Relaxed structures from a DFT study of C on O's site next to Si on Zr's site in ZrO2 (P21/c); at a 4-fold site of O

They can include metastable forms, forms that only their symmetry keeps from distorting, and reference structures, such as a clean host or a free molecule. Many lattices were held, and may come from another functional. Learned potentials proposed many of the starting structures, and made any amorphous part.

A supercell with the defect (1 C, 47 O, 1 Si and 23 Zr atoms, charge -2), relaxed in r2SCAN:
72
Lattice="-6.0151 5.2249 5.2704 -6.0151 -5.2249 5.2704 3.43 0 10.5114" pbc="T T T"
O -3.454 0.896 3.406
Zr -1.763 -0.232 3.721
Zr -4.683 2.37 4.137
Zr -4.729 -2.803 4.169
O -3.005 -1.689 4.519
O -1.086 1.287 5.124
O -5.853 -1.348 5.265
O -0.672 -1.248 5.401
O -5.765 3.932 5.408
O -3.958 -3.471 6.102
O -3.94 1.647 6.073
Zr -2.187 2.873 6.346
Zr -2.287 -2.348 6.373
Zr -7.241 2.686 6.412
Zr 0.061 0.235 6.77
O -3.618 -0.698 7.165
Si -4.63 0.67 7.225
O -6.692 -3.996 7.741
C -6.316 1.131 7.72
O -1.454 1.356 7.73
O -1.143 -1.33 7.99
O -6.377 -1.585 8.106
O -6.202 3.891 8.055
O -4.324 -4.303 8.676
O -9.478 0.927 8.695
O 0.837 0.911 8.668
O -3.951 1.236 8.657
Zr -7.693 -0.168 8.932
Zr 2.509 -0.26 9.02
Zr -2.552 -0.211 9.056
Zr -5.547 -2.856 9.41
Zr -5.584 2.403 9.436
O -3.841 -1.649 9.744
O -8.997 -1.741 9.798
O -3.861 3.606 9.805
O -1.886 1.269 10.391
O -7.184 1.348 10.464
O -1.47 -1.283 10.642
O -6.627 -1.234 10.679
O -4.744 -3.529 11.325
O -4.72 1.624 11.259
O 0.448 1.682 11.278
Zr -3.058 -2.373 11.64
Zr -3.052 2.827 11.618
Zr -0.732 0.201 12.026
Zr -11.153 0.196 12.058
Zr -5.991 0.246 12.064
O 0.905 -0.993 12.392
O -9.432 -0.925 12.405
O -4.28 -0.927 12.388
O -4.301 4.259 12.401
O -2.329 1.312 12.94
O -2.41 -3.88 13.036
O -7.569 1.371 13.044
O -1.897 -1.343 13.229
O -7.088 -1.321 13.289
O -1.946 3.871 13.282
O -5.213 0.923 13.916
Zr -8.652 -0.22 14.288
Zr -3.447 -0.208 14.272
Zr -6.364 -2.814 14.68
Zr -6.386 2.377 14.698
O -4.77 -1.623 15.016
O -4.751 3.557 15.008
O -2.932 1.428 15.409
O -2.818 -3.997 15.656
O -7.98 1.276 15.679
O -7.509 -1.278 15.928
O -5.62 1.671 16.559
Zr -3.875 -2.345 16.888
Zr -6.825 0.224 17.343
O -5.193 -0.952 17.647

A supercell with the defect (1 C, 47 O, 1 Si and 23 Zr atoms, charge -2), relaxed in HSE06:
72
Lattice="-6.0151 5.2249 5.2704 -6.0151 -5.2249 5.2704 3.43 0 10.5114" pbc="T T T"
O -3.45 0.907 3.394
Zr -1.768 -0.232 3.712
Zr -4.684 2.37 4.138
Zr -4.727 -2.804 4.17
O -3.01 -1.678 4.529
O -1.076 1.289 5.117
O -5.873 -1.371 5.252
O -0.68 -1.244 5.401
O -5.777 3.928 5.413
O -3.947 -3.477 6.086
O -3.935 1.649 6.072
Zr -2.277 -2.354 6.36
Zr -7.244 2.686 6.406
Zr 0.064 0.238 6.771
O -3.618 -0.692 7.179
Si -4.624 0.678 7.231
O -6.68 -4.001 7.733
C -6.312 1.134 7.722
O -1.442 1.359 7.724
O -1.155 -1.332 7.991
O -6.398 -1.598 8.115
O -6.214 3.89 8.056
O -4.318 -4.291 8.66
O -9.468 0.938 8.678
O 0.845 0.924 8.653
O -3.946 1.241 8.661
Zr -7.692 -0.17 8.927
Zr 2.503 -0.263 9.017
Zr -2.558 -0.216 9.054
Zr -5.546 -2.859 9.409
Zr -5.581 2.406 9.435
O -9.008 -1.734 9.811
O -3.847 -1.643 9.757
O -3.865 3.616 9.815
O -1.877 1.265 10.384
O -7.172 1.353 10.461
O -1.481 -1.284 10.644
O -6.639 -1.228 10.686
O -4.737 -3.541 11.31
O -4.719 1.624 11.254
O 0.452 1.669 11.264
Zr -3.062 -2.374 11.636
Zr -8.203 -2.347 11.614
Zr -3.056 2.831 11.617
Zr -0.736 0.201 12.029
Zr -11.147 0.196 12.055
Zr -5.984 0.249 12.069
O 0.895 -0.998 12.401
O -9.434 -0.929 12.416
O -4.286 -0.939 12.402
O -4.306 4.253 12.411
O -2.321 1.317 12.934
O -2.395 -3.878 13.029
O -7.554 1.369 13.04
O -1.908 -1.34 13.23
O -7.098 -1.319 13.296
O -1.957 3.873 13.289
O -5.205 0.933 13.905
Zr -8.656 -0.219 14.286
Zr -3.455 -0.213 14.273
Zr -6.363 -2.816 14.681
Zr -6.382 2.375 14.7
O -4.786 -1.612 15.031
O -4.757 3.566 15.017
O -2.923 1.425 15.404
O -2.802 -4.006 15.647
O -7.968 1.277 15.673
O -7.521 -1.278 15.936
O -5.614 1.661 16.544
Zr -3.886 -2.348 16.885
Zr -6.818 0.228 17.346
O -5.196 -0.956 17.657

A supercell with the defect (1 C, 47 O, 1 Si and 23 Zr atoms, charge -2), relaxed in PBEsol:
72
Lattice="-6.0151 5.2249 5.2704 -6.0151 -5.2249 5.2704 3.43 0 10.5114" pbc="T T T"
O -3.455 0.896 3.406
Zr -1.764 -0.236 3.719
Zr -4.692 2.365 4.14
Zr -4.733 -2.81 4.168
O -3.006 -1.693 4.514
O -1.084 1.286 5.125
O -5.855 -1.354 5.261
O -0.675 -1.245 5.397
O -5.765 3.932 5.407
O -3.955 -3.471 6.098
O -3.934 1.655 6.073
Zr -2.282 -2.343 6.37
Zr -7.241 2.7 6.41
Zr 0.058 0.243 6.771
O -3.596 -0.707 7.162
Si -4.635 0.661 7.226
O -6.689 -3.991 7.744
C -6.325 1.135 7.72
O -1.456 1.36 7.735
O -1.134 -1.332 7.989
O -6.377 -1.582 8.107
O -6.207 3.888 8.053
O -4.324 -4.307 8.676
O -9.478 0.924 8.694
O 0.836 0.908 8.668
O -3.958 1.215 8.677
Zr -7.696 -0.175 8.935
Zr 2.511 -0.266 9.019
Zr -2.543 -0.22 9.058
Zr -5.549 -2.863 9.412
Zr -5.589 2.398 9.436
O -3.835 -1.659 9.743
O -9 -1.743 9.797
O -3.858 3.594 9.796
O -1.885 1.267 10.396
O -7.183 1.346 10.461
O -1.467 -1.282 10.643
O -6.631 -1.231 10.678
O -4.744 -3.524 11.326
O -4.727 1.639 11.269
O 0.448 1.686 11.278
Zr -3.055 -2.365 11.638
Zr -8.201 -2.345 11.615
Zr -3.052 2.836 11.618
Zr -0.737 0.211 12.028
Zr -11.153 0.204 12.058
Zr -5.995 0.253 12.063
O 0.905 -0.984 12.388
O -9.432 -0.919 12.404
O -4.28 -0.921 12.384
O -4.298 4.271 12.395
O -2.33 1.318 12.943
O -2.407 -3.877 13.037
O -7.567 1.373 13.043
O -1.9 -1.342 13.228
O -7.089 -1.321 13.288
O -1.949 3.871 13.282
O -5.215 0.915 13.92
Zr -8.648 -0.227 14.287
Zr -3.447 -0.214 14.27
Zr -6.368 -2.819 14.682
Zr -6.388 2.369 14.699
O -4.772 -1.626 15.016
O -4.746 3.548 15.004
O -2.933 1.423 15.415
O -2.817 -4.001 15.657
O -7.977 1.274 15.679
O -7.511 -1.276 15.928
O -5.621 1.679 16.562
Zr -3.876 -2.342 16.887
Zr -6.825 0.232 17.343
O -5.19 -0.945 17.644

A supercell with the defect (1 C, 47 O, 1 Si and 23 Zr atoms, charge -2), relaxed in RPBE:
72
Lattice="-6.0151 5.2249 5.2704 -6.0151 -5.2249 5.2704 3.43 0 10.5114" pbc="T T T"
O -3.46 0.886 3.419
Zr -1.762 -0.235 3.723
Zr -4.685 2.367 4.138
Zr -4.733 -2.805 4.171
O -3.002 -1.697 4.508
O -1.095 1.285 5.126
O -5.83 -1.322 5.282
O -0.665 -1.249 5.399
O -5.755 3.936 5.406
O -3.965 -3.464 6.116
O -3.942 1.646 6.077
Zr -2.187 2.872 6.344
Zr -2.292 -2.34 6.378
Zr -7.238 2.687 6.418
Zr 0.058 0.237 6.769
O -3.614 -0.717 7.151
Si -4.65 0.649 7.221
O -6.701 -3.984 7.747
C -6.335 1.134 7.718
O -1.467 1.355 7.734
O -1.129 -1.332 7.989
O -6.339 -1.563 8.093
O -6.193 3.889 8.054
O -4.328 -4.311 8.69
O -9.483 0.921 8.711
O 0.831 0.903 8.68
O -3.971 1.209 8.674
Zr -7.689 -0.167 8.933
Zr 2.512 -0.263 9.021
Zr -2.547 -0.218 9.057
Zr -5.55 -2.857 9.409
Zr -5.593 2.396 9.435
O -3.834 -1.659 9.734
O -8.991 -1.749 9.783
O -3.858 3.594 9.791
O -1.893 1.269 10.395
O -7.194 1.343 10.461
O -1.459 -1.282 10.644
O -6.618 -1.234 10.674
O -4.749 -3.521 11.338
O -4.727 1.634 11.275
O 0.446 1.693 11.292
Zr -3.057 -2.369 11.642
Zr -3.049 2.83 11.618
Zr -0.729 0.207 12.025
Zr -11.155 0.201 12.06
Zr -5.994 0.249 12.065
O 0.912 -0.986 12.381
O -9.428 -0.917 12.391
O -4.276 -0.919 12.376
O -4.296 4.267 12.389
O -2.339 1.313 12.944
O -2.42 -3.88 13.041
O -7.579 1.373 13.045
O -1.888 -1.345 13.231
O -7.078 -1.324 13.285
O -1.936 3.871 13.28
O -5.219 0.911 13.932
Zr -8.648 -0.226 14.289
Zr -3.439 -0.208 14.275
Zr -6.363 -2.817 14.68
Zr -6.389 2.373 14.698
O -4.754 -1.636 15.003
O -4.748 3.55 14.996
O -2.935 1.423 15.424
O -2.831 -3.99 15.66
O -7.988 1.273 15.683
O -7.497 -1.276 15.926
O -5.624 1.681 16.576
Zr -3.863 -2.333 16.888
Zr -6.827 0.23 17.345
O -5.184 -0.943 17.637
